When Ca2O8V3 (#12) is calculated with r2SCAN+U, the ρ is 3.83 g/cm³ and the energy relative to competing phases is 23 meV per atom. When Gd6MnPo2 (#189) is calculated with HSE06 hybrid DFT, the calculated band-gap energy is 0.00 eV. We ran r2SCAN+U on Mg2O9V4 (#15) and found that its mean atomic volume is 10.1 A^3/atom. We ran r2SCAN meta-GGA on strontium oxyorthosilicate (#140) and found that its r2SCAN high-frequency relative permittivity is 3.26.